formula; space group; method; result
Tl2SnO3; Pnma, #62; Boltzmann equation in r2SCAN; "share of the lattice thermal conductivity that is tunnelling between modes at 300 K by the Boltzmann equation in r2SCAN 15.30 %; ratio of the best direction's lattice thermal conductivity to the worst's at 300 K by the Boltzmann equation in r2SCAN 7.08; lattice thermal conductivity in its worst direction at 300 K by the Boltzmann equation in r2SCAN 0.45 W/(m K); mean width of the phonons, as a share of their frequency, in r2SCAN at 300 K 5.3 %; mean lattice thermal conductivity in r2SCAN at 300 K 1.47 W/(m K)"
Ag2BeSnTe4; I-42m, #121; Boltzmann equation in r2SCAN+rVV10; "share of the lattice thermal conductivity that is tunnelling between modes at 300 K by the Boltzmann equation in r2SCAN 4.18 %; mean width of the phonons, as a share of their frequency, at 300 K by the Boltzmann equation in r2SCAN 2.85 %"